Computed values

r²SCAN with a full core hole run on amorphous InGaZnO4, O atom (neighbours Ga at 1.90 Å (which has 4 O), Ga at 2.00 Å (5 O), In at 2.11 Å (5 O), Zn at 2.25 Å (5 O)), defect-free, quenched sample 3, 1 eV broadening, energy scale calibrated to ZnO's measured peak (remark: such values missed their lab check; a learned potential made the glass) finished: O K-edge XANES onset energy at σ = 0.25 Mb = 532.48 eV, O K-edge XAS centroid (528–548 eV) = 538.58 eV, energy of the 1st of 2 peaks in the oxygen K-edge X-ray absorption spectrum = 534.2 eV, O K-edge absorption peak energy (2nd of 2 peaks) = 537.8 eV